DFT results

V2MoReS8, two-dimensional (2D) nanosheet, in-plane uniaxial ε = +4.5%, ⊥ shortest lattice translation | PBE | lattice parameter along the a axis 6.266 Å | length of lattice vector b 11.49 Å | mean NN distance 2.370 Å | distance between the outermost atomic planes 3.011 Å | smallest first-neighbour distance of sulfur 2.347 Å | longest S bond length in the first coordination shell 2.434 Å
MnPO3 in C2/m | rev-vdW-DF2 | V/N 12 Å³ per atom